Computed values

silicon dangling bond with three oxygen back bonds near the interface between SiO$_2$ and the polar surfaces of 4H-SiC, 4.6 Å into the amorphous SiO2 from interface 1, the Si face, (0001), of 4H-SiC against SiO2, total charge 0, reaction: Si-H + H2S → Si-SH + H2 | r2SCAN (remark: one path at one site in one model; an end point may not be fully relaxed; the path dips below its end; the products have a lower arrangement; not checked against measurements) | final-state energy minus the summed energies of the separate neutral passivated site and gas-phase H$_2$S molecule: 0.00 eV